Simulation summary

Q: What does DFT (r2SCAN) give for RaTcO3 (space group #221)?
A: The highest magnetic moment on any atom is 1.52 Bohr magnetons, the saturation magnetization is 0.00 T and the energy advantage of parallel spin alignment over the best alternative arrangement is -389 meV per magnetic atom.

Q: What does r2SCAN+rVV10 give for InSn4Sb7 (space group #164)?
A: The compression modulus is 45 GPa.

Q: What does Boltzmann equation in r2SCAN+rVV10 give for 2H-WSe2 (space group P63/mmc) (temperature: 300)?
A: The mean fractional phonon linewidth at T = 300 K from r²SCAN Boltzmann transport calculations is 0.20 % and the coherence fraction κ_C/(κ_P + κ_C) at 300 K from r2SCAN BTE calculations is 0.00 %.

Task: estimate the DFT (r2SCAN) result for Cu3Ge2 (space group Pnma).
Answer: hardening of the highest Raman-active phonon for 1% linear compression 15.1 cm-1

Task: estimate the Boltzmann equation in r2SCAN, with Rh's mass set to 52 result for ScRh(BO3)2 (space group R-3) (temperature: 300, mass of: Rh, mass: 52.0).
Answer: orientation-averaged phonon thermal conductivity at 300 K from the Boltzmann transport equation using r²SCAN and a modified mass for one element 28.08 W/(m·K), lattice thermal conductivity along the most conductive direction at 300 K (BTE, r2SCAN, atomic mass of one element changed) 30.53 W/(m·K), smallest principal component of the lattice thermal conductivity tensor at 300 K from the Boltzmann transport equation with r²SCAN and a modified mass for one element 23.17 W/(m·K), lattice thermal conductivity anisotropy κ_max/κ_min at 300 K with one element's mass changed (BTE, r2SCAN) 1.32, r2SCAN BTE isotope-pure κ_ph at T = 300 K, averaged over directions, with one element assigned a different mass 28.30 W/(m·K) and r²SCAN BTE mode-averaged phonon linewidth normalized by frequency at 300 K with mass substitution on one element 0.69 %

Task: estimate the strained cells' levels (r2SCAN, without spin-orbit coupling) result for CsScSe2 (space group R-3m) (temperature: 300, bands: hse06, carriers: electrons, doping: 19).
Answer: deformation potential constant E_1 for electrons 2.3 eV

Task: estimate the r2SCAN+rVV10 result for the (102) facet of chalcopyrite LiInTe2.
Answer: surface formation energy 0.5 J/m2

Q: What does DFT (r2SCAN) give for Si15C12N4 (space group I-43m)?
A: The V/N is 10 Å3/atom.

Task: estimate the HSE06 with independent particles result for Fe2CoAs2P4 (space group #2) (wavelength: 248).
Answer: HSE06 absorption coefficient at 248 nm 158.56 per μm and ion-clamped IPA dielectric constant computed on HSE06 bands 15.25

Task: estimate the DFT (r2SCAN) result for Cu3Au3Ta2Se8 (space group #160) (temperature: 300).
Answer: four-phonon contribution to the total scattering rate of heat-carrying phonons at 300 K (BTE, r2SCAN) 38.2 % and phonon mean free path at 50% cumulative lattice thermal conductivity at 300 K (BTE, r2SCAN) 11.6 nm

Task: estimate the a fit to the RPA's screening (on r2SCAN's bands) result for PbTi2GeO6 (space group #146).
Answer: range-separation parameter of the model dielectric function 1.29 Å⁻¹

Task: estimate the DFT (r2SCAN) result for VOF3 (space group I41/a).
Answer: shear modulus 13 GPa and modulus of elasticity 30 GPa

Task: estimate the r2SCANh result for Cu3V4WO16 (space group #2).
Answer: calculated energy gap 2.0 eV

Q: What does hybrid DFT (HSE06) give for GdScN2 (space group #166)?
A: The calculated smallest direct band-gap energy E_g,dir is 1.02 eV.

Task: estimate the DFT (r2SCAN) result for the (100) facet of ZnB2O4 (space group #82).
Answer: surface formation energy 1.3 J/m2

Q: What does DFT (r2SCAN) give for Ti2GeN (space group #194)?
A: The signed spin polarisation of the current (majority +, minority −) is 0.00 %, the ω_p,min over all directions is 3.65 eV, the max. eigenvalue of the ω_p tensor is 5.88 eV, the bulk resistivity times mean free path, ρ_0λ is 10.3 10⁻¹⁶ Ω m², the resistivity times electron mean free path along the axis where the product is smallest is 8.4 10⁻¹⁶ Ω m² and the ρ × λ (worst-case axis) is 18.4 10⁻¹⁶ Ω m².

Q: What does DFT (r2SCAN) give for SrPt3O4 (space group #223)?
A: The formation energy per atom is -1.2 eV/atom.

Task: estimate the DFT (r2SCAN) result for AlAsO4 (space group #2).
Answer: formation energy per atom -2.1 eV/atom
When AlAsO4 (P3121) is measured, the formation enthalpy is -1431.1 kJ/mol (298.15 K).

Q: What does DFT (r2SCAN) give for CuAl3Sb2Te2 (space group #26)?
A: The crystal density is 4.70 g/cc, the formation energy with respect to competing phases is 23 meV/atom and the cohesive energy per atom is 3.37 eV/atom.

Task: estimate the r2SCAN+rVV10 result for rock-salt SnTe (space group Fm-3m).
Answer: crystal density 6.46 g/cc, formation energy with respect to competing phases -39 meV/atom, cohesive energy per atom 3.27 eV/atom and electronic DOS g(E_F) 0.00 per eV per atom
Experiment gives it a density of 6.445 g/cm³ (single crystal, 300 K) and a cohesive energy of 568 kJ/mol (heats of formation).

Task: estimate the DFT (r2SCAN) result for Mg6B2N (space group #187).
Answer: V/N 15 Å3/atom

Q: What does DFT (r2SCAN) give for K2TlGaSn4 (space group #9)?
A: The magnetic moment is 0.0 μB per atom.

Task: estimate the DFT (PBEsol) result for LiC5 (space group #65).
Answer: electron-phonon-coupling-weighted log-average phonon energy 84.9 meV, λ_L (clean limit) 38 nm, coherence length ξ of the defect-free superconductor 2467 nm and twice the first moment of the Eliashberg function α²F(ω) 5824 meV²

Task: estimate the r2SCAN+rVV10 result for Ga2Te3 (space group #44).
Answer: calculated Kane energy E_P of the lowest direct interband transition 0.06 eV